{"compound": "Si substituting for Co at the coincidence interface of B20 CoSi(001) with Ta-terminated WC-type TaN(0001)", "system": "one antisite atom per 1.54 nm², matched at 8:21 surface cells, rotated by 0°, TaN strained by -0.5% and -1.5%", "method": "RPBE", "remark": "not checked against measurements; an idealized interface, with no sites tried inside the TaN; the interface was relaxed in a higher electronic state", "segregation energy from a substitutional site in bulk CoSi (negative if bound) (most stable site) [eV]": -1.54}
{"compound": "P on the Si site at the coincidence interface between B20 CoSi(001) and O-terminated α-quartz SiO2(0001)", "system": "solute replacing Si, d = 3.1 Å from the interface plane, solute density 1/1.54 nm⁻², coincidence cell 8:7, twist 0°, ε(SiO2) = 2.9%, 1.8%", "method": "r2SCAN meta-GGA", "remark": "not checked against measurements; an idealized interface, with no sites tried inside the SiO2; the partner has distorted; r2SCAN probably overstates its magnetism; the host has moments that may be an artifact; the interface was relaxed in a higher electronic state", "segregation energy from a substitutional site in bulk CoSi (negative if bound) [eV]": -0.31}